DFT results

Compound  Symmetry  Theory  Result
Au1 Hf2 Mn1  P4/mmm, tetragonal  PBEsol+DMFT  maximum dynamically screened moment of a d shell in the paramagnetic state 0.227 Bohr magnetons; maximum equal-time d-shell moment 1.792 Bohr magnetons; QP mass enhancement 1.127
Cd4SnSiO8  P2/m  HSE  mass per unit volume 7.297 g/cm³; mean nearest-neighbour (NN) spacing 2.029 Å; lattice constant a 5.517 Å; lattice parameter b 3.065 Å; length of lattice vector c 9.756 Å; ∠(a, c) of the conventional cell 92.33 °